Formula; Symmetry; Case; Theory; Remark; Result
MgO; Fm-3m; Ti on Mg's site next to a vacancy of Mg, charge +1, spin 1/2, about Cs symmetry, nucleus: O with 5 Mg at 2.12 to 2.23 Å, with the most spin; HSE; HSE06, which gave the structure, may spread the hole too far; "¹⁷O isotropic hyperfine coupling constant -46.5 MHz; anisotropic part b of the ¹⁷O hyperfine interaction (A∥ = a_iso + 2b) -115 MHz; eQV_zz/h at the ¹⁷O nucleus -14.5 MHz; η_EFG 0.01; net unpaired spin inside the atomic Voronoi polyhedron 0.777 electrons; net s-electron spin within the atom's projector augmented-wave sphere 0.012 electrons"
baddeleyite (O2Zr); -; Co_Zr center, charge +1, spin 2, about C1 symmetry, nucleus: O with 1 Co at 2.02 Å and 3 Zr at 2.17 to 2.51 Å, 2.02 Å from the atom with the most spin; PBEsol on HSE06 geometries; "a lower, rearranged state exists; the ground state is unsure; another electronic state than HSE06's"; "¹⁷O isotropic hyperfine coupling constant -4.33 MHz; anisotropic part b of the ¹⁷O hyperfine interaction (A∥ = a_iso + 2b) -1.92 MHz; eQV_zz/h at the ¹⁷O nucleus -3.99 MHz; net unpaired spin inside the atomic Voronoi polyhedron 0.060 electrons"
sapphire (Al2O3); -; O_i-Ga_Al pair, charge -1, spin 1/2, about C1 symmetry, nucleus: O with 3 Al at 1.85 to 1.98 Å and 1 O at 1.86 Å, part of the defect and with the most spin; HSE; this charge is never the stable one; "¹⁷O isotropic hyperfine coupling constant -59.0 MHz; anisotropic part b of the ¹⁷O hyperfine interaction (A∥ = a_iso + 2b) -86.7 MHz; eQV_zz/h at the ¹⁷O nucleus -6.03 MHz; η_EFG 0.53; net unpaired spin inside the atomic Voronoi polyhedron 0.485 electrons; net s-electron spin within the atom's projector augmented-wave sphere 0.010 electrons"
c-In2O3; -; N_O-Al_In pair, charge 0, spin 1/2, on the In site with 6 O at a mean 2.18 Å, about C1 symmetry, nucleus: O with 4 In at 2.16 to 2.21 Å, 2.86 Å from the atom with the most spin; DD-PBE0 on HSE06 geometries; -; "¹⁷O isotropic hyperfine coupling constant -9.70 MHz; anisotropic part b of the ¹⁷O hyperfine interaction (A∥ = a_iso + 2b) -5.85 MHz; eQV_zz/h at the ¹⁷O nucleus 1.03 MHz; net unpaired spin inside the atomic Voronoi polyhedron 0.032 electrons"
O4SiZr; I41/amd; V_O-N_O pair, charge +2, spin 1/2, about Cs symmetry, nucleus: O with 1 Si at 1.63 Å and 2 Zr at 2.15 to 2.29 Å, 2.89 Å from the atom with the most spin, mean of 2 alike; r²SCAN on HSE06 geometries; in a test radical the isotropic part was over 25% off the all-electron value; "¹⁷O isotropic hyperfine coupling constant -2.19 MHz; anisotropic part b of the ¹⁷O hyperfine interaction (A∥ = a_iso + 2b) -2.51 MHz"
monoclinic HfO2; -; Y_Hf-W_Hf pair, charge 0, spin 1/2, about C1 symmetry, nucleus: O with 1 W at 1.92 Å, 1 Hf at 2.10 Å and 1 Y at 2.34 Å, 1.92 Å from the atom with the most spin; HSE; -; "¹⁷O isotropic hyperfine coupling constant 0.38 MHz; anisotropic part b of the ¹⁷O hyperfine interaction (A∥ = a_iso + 2b) -7.49 MHz; eQV_zz/h at the ¹⁷O nucleus -3.17 MHz; η_EFG 0.65; net unpaired spin inside the atomic Voronoi polyhedron 0.044 electrons; spin-up minus spin-down p occupation in the atom's PAW sphere 0.018 electrons"
ordered Hf0.5Zr0.5O2; Pc; Al_Zr-Al_Hf pair, polar orthorhombic phase, Hf and Zr in alternate (001) planes, charge -1, spin 1/2, about C1 symmetry, nucleus: O with 1 Al at 1.95 Å, 1 Hf at 2.04 Å and 1 Zr at 2.17 Å, 2.46 Å from the atom with the most spin; DD-PBE0 on HSE06 geometries; this charge is never the stable one; "¹⁷O isotropic hyperfine coupling constant -19.1 MHz; anisotropic part b of the ¹⁷O hyperfine interaction (A∥ = a_iso + 2b) -18.5 MHz; eQV_zz/h at the ¹⁷O nucleus -1.26 MHz; net unpaired spin inside the atomic Voronoi polyhedron 0.108 electrons"
beta-Ga2O3; -; O_i-Ge_Ga pair, charge 0, spin 1/2, on the Ga site with 4 O at a mean 1.84 Å, about C1 symmetry, nucleus: O with 3 Ga at 1.86 to 1.95 Å and 1 O at 2.00 Å, 2.0 Å from the atom with the most spin; r²SCAN on HSE06 geometries; "this charge is never the stable one; in a test radical the isotropic part was over 25% off the all-electron value"; "¹⁷O isotropic hyperfine coupling constant -93.3 MHz; anisotropic part b of the ¹⁷O hyperfine interaction (A∥ = a_iso + 2b) -56.9 MHz"
rutile (O2Ti); -; Co_Ti center, charge -2, spin 3/2, about D2h symmetry, nucleus: O with 2 Ti at 1.87 to 1.88 Å and 1 Co at 2.05 Å, 2.05 Å from the atom with the most spin, mean of 2 alike; PBEsol on HSE06 geometries; -; "¹⁷O isotropic hyperfine coupling constant -13.9 MHz; anisotropic part b of the ¹⁷O hyperfine interaction (A∥ = a_iso + 2b) -1.34 MHz; eQV_zz/h at the ¹⁷O nucleus -2.06 MHz; net unpaired spin inside the atomic Voronoi polyhedron 0.046 electrons"
cubic Y2O3; Ia-3; vacancy of Y next to interstitial H, charge -1, spin 1/2, on the Y site with 6 O at a mean 2.28 Å, about C1 symmetry, nucleus: O with 4 Y at 2.28 to 2.35 Å, 2.81 Å from the atom with the most spin; DD-PBE0 on HSE06 geometries; this charge is never the stable one; "¹⁷O isotropic hyperfine coupling constant -13.5 MHz; anisotropic part b of the ¹⁷O hyperfine interaction (A∥ = a_iso + 2b) -10.5 MHz; net unpaired spin inside the atomic Voronoi polyhedron 0.059 electrons"
low quartz (O2Si); -; Na_i-Ga_Si pair, charge +1, spin 1/2, about C1 symmetry, nucleus: O with 2 Si at 1.59 to 1.62 Å, 2.61 Å from the atom with the most spin; PBEsol on HSE06 geometries; HSE06, which gave the structure, may spread the hole too far; "¹⁷O isotropic hyperfine coupling constant -0.20 MHz; anisotropic part b of the ¹⁷O hyperfine interaction (A∥ = a_iso + 2b) -6.98 MHz; eQV_zz/h at the ¹⁷O nucleus -4.86 MHz; net unpaired spin inside the atomic Voronoi polyhedron 0.041 electrons"
zircon-type HfO4Si; -; Si_Hf-Si_Hf pair, charge +3, spin 3/2, about C1 symmetry, nucleus: O with 1 Si at 1.64 Å and 2 Hf at 2.15 to 2.22 Å, 4.43 Å from the atom with the most spin; DD-PBE0 on HSE06 geometries; -; "¹⁷O isotropic hyperfine coupling constant -3.95 MHz; anisotropic part b of the ¹⁷O hyperfine interaction (A∥ = a_iso + 2b) -3.70 MHz; eQV_zz/h at the ¹⁷O nucleus -2.46 MHz; net unpaired spin inside the atomic Voronoi polyhedron 0.059 electrons"
hexagonal La2O3; -; Fe_La center, charge +3, spin 2, about C1 symmetry, nucleus: O with 1 Fe at 1.71 Å and 3 La at 2.63 to 2.87 Å, 1.71 Å from the atom with the most spin; HSE; "this charge is never the stable one; a lower, rearranged state exists"; "¹⁷O isotropic hyperfine coupling constant -9.38 MHz; anisotropic part b of the ¹⁷O hyperfine interaction (A∥ = a_iso + 2b) 8.93 MHz; eQV_zz/h at the ¹⁷O nucleus -6.22 MHz; η_EFG 0.42; net unpaired spin inside the atomic Voronoi polyhedron 0.130 electrons; net s-electron spin within the atom's projector augmented-wave sphere 0.005 electrons"